When tetragonal MnAs₂O₄ [P4₂/mbc, tetragonal] is calculated with HSEsol, the formation energy per atom is -1.49 eV atom⁻¹.